Simulation summary

formula  symmetry  system  method  remark  defect formation energy [eV]
La2Ir3PtSn4  P-4m2  neutral La vacancy, 30-atom cell, from the pure elements  r2SCAN  -  4.54
ZrTi4S10  P-3m1, trigonal  neutral point defect S_Ti (site 2 of 2), 45-atom supercell, elemental reference states  BEEF-vdW  doubtful: it includes the strain energy of another functional's geometry  5.37
CdSb2  I4_122, tetragonal  neutral point defect Sb_Cd, cadmium-rich, 24 atoms/cell  r2SCAN+D3(BJ)  -  1.62
Ba2Cu4SnSb3  P-4m2, tetragonal  neutral point defect v_Cu (site 1 of 3), 30-atom supercell, elemental reference states  r2SCAN  -  0.20